DFT results

| Formula | Symmetry | Functional | Volume [Å³ per atom] |
|---|---|---|---|
| monoclinic C10H16Cl5Cu3N4Se2 | #15 | r²SCAN+rVV10 | 12 |
| triclinic rubidium mercury iron bromide RbHgFe2Br8 | #2 | r²SCAN+U+rVV10 | 33 |
| monoclinic BaScBSe4 | #11 | r2SCAN meta-GGA | 24 |
| orthorhombic gold scandium tin sulfide AuScSnS3 | #63 | r2SCAN meta-GGA | 22 |
| Y2Rh3Ge | P63/mmc | r2SCAN meta-GGA | 18 |
| monoclinic La8CoRuIr2 intermetallic | #10 | r2SCAN meta-GGA | 32 |
| orthorhombic barium calcium aluminum germanide BaCa2Al2Ge2 | #71 | r2SCAN meta-GGA | 27 |
| cubic Ca2La6CoRu intermetallic | #225 | r2SCAN meta-GGA | 35 |
| MnPt2Zn | Pmmm | r2SCAN meta-GGA | 14 |
| monoclinic praseodymium dysprosium ytterbium sulfide PrDyYb2S6 | #11 | r²SCAN+rVV10 | 23 |
| BaAgAu2In | I-4m2 | r2SCAN meta-GGA | 25 |
| monoclinic cesium lanthanum vanadium selenide CsLaVSe4 | #11 | r²SCAN+rVV10 | 32 |
| monoclinic Y2O2(CO3) | #15 | r2SCAN meta-GGA | 12 |
| Ba2Sr3In4 | P-3m1 | r2SCAN meta-GGA | 38 |
| triclinic C17H8AgF3N2O3S | #2 | r²SCAN+rVV10 | 12 |
| monoclinic Mn3Fe intermetallic | #11 | r2SCAN meta-GGA | 13 |